When wurtzite GaN alloyed with Be and Ge at 16.7% and 16.7% of the cation sites, respectively (zero pressure, single Ga32Be8Ge8N48 SQS realization, uniform (no nucleation or domain walls) switching through the layered hexagonal structure) is calculated with PBEsol (remark: the same calculation in r2SCAN+rVV10 missed its lab check; real films switch at far lower fields), the intrinsic coercive field from the maximum slope of the switching path, forward is 36.4 MV/cm and the intrinsic switching field from the maximum slope of the energy path, backward is 36.7 MV/cm. We ran r²SCAN on wurtzite GaN alloyed with Zn and Ge at 16.7% and 16.7% of the cation sites, respectively (zero pressure, single Ga32Zn8Ge8N48 SQS realization, uniform (no nucleation or domain walls) switching through the layered hexagonal structure) (remark: the same calculation in r2SCAN+rVV10 missed its lab check; real films switch at far lower fields) and found that its intrinsic coercive field from the maximum slope of the switching path, forward is 39.8 MV/cm and its intrinsic switching field from the maximum slope of the energy path, backward is 39.4 MV/cm. When aluminum- and scandium-doped Pca2_1 Hf0.5Zr0.5O2 with the two dopants on 3.12% and 3.12% of the cation sites respectively and 1.56% of the O sites vacant for charge compensation (unstressed, one Hf15Zr15AlScO63 SQS, uniform polarization inversion, SA-type oxygen displacement across the cation planes, Pbcm structure on the path) is calculated with r2SCAN+rVV10 (remark: this method missed its lab check; real films switch at far lower fields), the intrinsic coercive field from the maximum slope of the switching path, forward is 13.8 MV/cm and the intrinsic switching field from the maximum slope of the energy path, backward is 13.8 MV/cm. We ran r²SCAN on polar Pca2₁ Hf0.75Zr0.25O2 containing Sr on 3.12% of cation sites together with compensating O-site vacancies on 1.56% of O sites (zero pressure, single Hf23Zr8SrO63 SQS realization, uniform (no nucleation or domain walls) switching through the tetragonal phase) (remark: the same calculation in r2SCAN+rVV10 missed its lab check; real films switch at far lower fields) and found that its intrinsic coercive field from the maximum slope of the switching path, forward is 13.3 MV/cm and its intrinsic switching field from the maximum slope of the energy path, backward is 9.7 MV/cm. We ran PBEsol on polar Pca2₁ HfO2 containing Gd on 6.25% of cation sites together with compensating O-site vacancies on 1.56% of O sites (ε = 0% (biaxial), (001) film, Hf30Gd2O63 SQS supercell, uniform P reversal, spacer and polar layers trading places) (remark: the same calculation in r2SCAN+rVV10 missed its lab check; real films switch at far lower fields) and found that its intrinsic coercive field from the maximum slope of the switching path, forward is 16.8 MV/cm and its intrinsic switching field from the maximum slope of the energy path, backward is 17.7 MV/cm. When wurtzite Al0.67Sc0.33N alloyed with Zn and Hf at 4.17% and 4.17% of the cation sites, respectively (zero pressure, single Al28Sc16Hf2Zn2N48 SQS realization, uniform (no nucleation or domain walls) switching through the layered hexagonal structure) is calculated with PBEsol (remark: the same calculation in r2SCAN+rVV10 missed its lab check; real films switch at far lower fields), the intrinsic coercive field from the maximum slope of the switching path, forward is 6.2 MV/cm and the intrinsic switching field from the maximum slope of the energy path, backward is 5.3 MV/cm. We ran r²SCAN on wurtzite GaN with Zn on 16.7% of the cation sites and Ti on 16.7% of the cation sites ((0001) film at +2% biaxial strain, one quasi-random Ga32Zn8Ti8N48 cell, uniform polarization reversal through the layered hexagonal structure) (remark: the same calculation in r2SCAN+rVV10 missed its lab check; real films switch at far lower fields) and found that its intrinsic coercive field from the maximum slope of the switching path, forward is 25.3 MV/cm and its intrinsic switching field from the maximum slope of the energy path, backward is 25.0 MV/cm. When ferroelectric orthorhombic (Pca2_1) ZrO2 with 1.56% uncompensated oxygen vacancies (per O site) ((001)-oriented film under +2% in-plane biaxial strain, Zr32O63 cell, homogeneous polarization reversal in which the polar layers become spacers and the spacers become polar) is calculated with PBEsol (remark: the same calculation in r2SCAN+rVV10 missed its lab check; real films switch at far lower fields), the intrinsic coercive field from the maximum slope of the switching path, forward is 26.7 MV/cm and the intrinsic switching field from the maximum slope of the energy path, backward is 23.1 MV/cm. We ran LDA on polar orthorhombic (Pca21) ZrO2 with Ba on 3.12% of the cation sites and W on 3.12% of the cation sites (stress-free, one quasi-random Zr30BaWO64 cell, uniform polarization reversal with the polar and spacer layers swapping roles) (remark: the same calculation in r2SCAN+rVV10 missed its lab check; real films switch at far lower fields) and found that its intrinsic coercive field from the maximum slope of the switching path, forward is 9.0 MV/cm and its intrinsic switching field from the maximum slope of the energy path, backward is 9.3 MV/cm. We ran PBEsol on polar Pca2₁ ZrO2 containing Ga on 6.25% of cation sites together with compensating O-site vacancies on 1.56% of O sites (ε = +1% (biaxial), (111) film, Zr30Ga2O63 SQS supercell, uniform P reversal, oxygen moving across the cation planes via a Pbcm structure) (remark: the same calculation in r2SCAN+rVV10 missed its lab check; real films switch at far lower fields) and found that its intrinsic coercive field from the maximum slope of the switching path, forward is 14.6 MV/cm and its intrinsic switching field from the maximum slope of the energy path, backward is 14.4 MV/cm. When polar Pca2₁ ZrO2 containing In on 6.25% of cation sites together with compensating O-site vacancies on 1.56% of O sites (ε = -2% (biaxial), (111) film, Zr30In2O63 SQS supercell, uniform P reversal, spacer and polar layers trading places) is calculated with PBEsol (remark: the same calculation in r2SCAN+rVV10 missed its lab check; real films switch at far lower fields), the intrinsic coercive field from the maximum slope of the switching path, forward is 6.9 MV/cm and the intrinsic switching field from the maximum slope of the energy path, backward is 4.9 MV/cm. When polar orthorhombic (Pca21) ZrO2 with Ge on 3.12% of the cation sites and Ce on 3.12% of the cation sites (stress-free, one quasi-random Zr30GeCeO64 cell, uniform polarization reversal through the tetragonal structure) is calculated with PBEsol (remark: the same calculation in r2SCAN+rVV10 missed its lab check; real films switch at far lower fields), the intrinsic coercive field from the maximum slope of the switching path, forward is 7.4 MV/cm and the intrinsic switching field from the maximum slope of the energy path, backward is 7.6 MV/cm.